Calculated properties

When the Mn-Al pair ($\mathrm{Mn_{Ga}}$–$\mathrm{Al_{Ga}}$) in gallium(III) nitride (charge +1, spin 3/2, about C1 symmetry, nucleus: Ga with 4 N at 1.93 to 2.00 Å, 3.21 Å from the atom with the most spin) is calculated with r2SCAN on HSE06 geometries, the quadrupole coupling eQVzz/h of ⁶⁹Ga is 15.7 MHz and the net spin on the atom (in its Voronoi cell) is 0.011 electrons.